SnCSi2O8 (C2), under biaxial strain of -1.5% in the (001) plane
functional: PBEsol
mean electron mass: 0.67 m_e

LuSi2NbO8 (I-4m2), under biaxial strain of +2.4% in the (100) plane
functional: PBEsol
hole mass (harmonic mean over directions): 2.548 m_e
energy relative to the unstrained cell: 18.51 meV/atom
mean in-plane stress, positive in tension: 11.34 GPa

Sr2MgB2S6 (C2/m)
functional: SevenNet-l3i5 (machine-learned potential)
bulk modulus: 39 GPa

GaBN2 (P3m1), +1.6% biaxial strain in the (0001) plane, other dimensions held
functional: MACE-MPA-0 (machine-learned potential)
energy relative to the unstrained cell: 6.827 meV/atom
mean in-plane stress, positive in tension: 7.638 GPa

tin selenide (SnSe), ultrathin sheet
functional: r2SCAN
ionization energy: 4.26 eV

Ta3W2C5 (R-3m), +3.6% shear strain between [1-100] and [11-20]
functional: PBEsol
density of states within about 0.2 eV of the Fermi level: 0.335 states/eV per atom
energy relative to the unstrained cell: 9.656 meV/atom
shear stress: 7.956 GPa

thallium vanadium niobium oxide (Tl6VNbO8) (Amm2)
functional: PBE
energy of formation: -1.56 eV/atom

lithium bromide (LiBr) (Pm-3m)
functional: PBEsol
energy relative to the rocksalt structure: 260.3 meV/atom

TaNbAs2O10 (Pm)
functional: PBE
calculated band gap: 1.32 eV

silver copper palladium antimonide (AgCuPdSb) (F-43m), with the lattice vectors of AgCuPdAl
functional: r2SCAN
lowest optical phonon at the zone centre (negative if imaginary): 157.9 cm⁻¹

Sc3Mn2Pd4Pb6 (Immm)
functional: PBE
largest spin moment on one atom: 3.950 μB

CsKBrI (P4mm), -2% biaxial strain in the (100) plane
functional: PET-OMAD-S (machine-learned potential)
energy relative to the unstrained cell: 1.849 meV/atom
mean in-plane stress, positive in tension: -0.305 GPa